Ca2C4N4Se3S (P1, #1); HSE (remark: doubtful: the cell and its end members may not have kept one structure); alloy formation enthalpy from the C2/c parent compounds CaC2N2S2 and CaC2N2Se2 1.233 meV per atom
TiFeNiAl (F-43m), +3% biaxial strain in the (001) plane; PBEsol+DMFT; calculated band gap 0.00 eV
Ba2HfO4 (Pbam, #55); r²SCAN-L; average volume per atom 16.7 Å³/atom
SrCa2Ga (P4/mmm, #123); GGA-PBEsol; average volume per atom 34.2 Å³/atom
SrCuZn2Sn (Imm2, #44); r²SCAN; density 6.346 g/cm³; average nearest-neighbour interatomic distance 2.682 Å; a 4.342 Å; unit-cell parameter b 4.365 Å; cell length c 11.06 Å; average Cu-site bond length (5 nearest neighbors) 2.568 Å
MgLaCo2P2 (P-3m1); GGA-PBEsol; density 6.213 g/cm³; average nearest-neighbour interatomic distance 2.418 Å; a 3.973 Å; cell length c 6.708 Å; average Co-site bond length (7 nearest neighbors) 2.384 Å
Sc2AlN3 (Immm, #71), uniaxial [001] strain of -1.5%; r²SCAN; average volume per atom 10.4 Å³/atom
ScZrRhCu (F-43m, #216), at a pressure of 6 GPa; HSE; electronic density of states near the Fermi level (within about 0.2 eV) 0.565 states/eV per atom; average vF 4.844 10⁵ m/s